Formula & Symmetry & Case & Theory & Remark & Result \\
\hline
gamma′-AlNi$_{3}$ & Pm$\bar{3}$m & +2.4% (110) biaxial strain & DFT-r2SCAN & - & volume per atom 11.3 A^3/atom \\
Y4AsP2Te & Cmmm & on the lattice of Sc4AsP2Te & DFT-r2SCAN & without LO-TO splitting & highest phonon wavenumber at q = 0 (without LO–TO splitting) 337 1/cm \\
YAuNiGe2 & I-4m2 & - & DFT-HSE06 & - & average DOS within approximately ±0.2 eV of the Fermi level 0.297 states/eV per atom \\
orthorhombic AgPt$_{2}$Pd$_{2}$La & Imm2 & same cell size and shape as SrPd$_{2}$Pt$_{2}$Ag & DFT-HSE06 & - & average DOS within approximately ±0.2 eV of the Fermi level 0.603 states/eV per atom \\
orthorhombic Si$_{4}$CGe$_{3}$ & Amm2 & pressurized to 6 GPa & GFN1-xTB (tight binding) & - & volume per atom 19.0 A^3/atom \\
CdMn2SnO6 & R3 & - & DFT-PBEsol & doubtful & m$_{h}$* (harmonic average over directions) 0.725 m_0 \\
monoclinic Nb$_{2}$SrSe$_{6}$ & C2/m & - & DFT-HSE06 & - & calculated band gap E$_{g}$ 1.15 eV \\
tetragonal FeMnO$_{2}$ & P4/mmm & - & rVV10+SOC & - & average DOS within approximately ±0.2 eV of the Fermi level 0.701 states/eV per atom; max. atomic spin moment m$_{s}$ 3.288 μB; magnitude of the largest atomic orbital magnetic moment 0.033 μB \\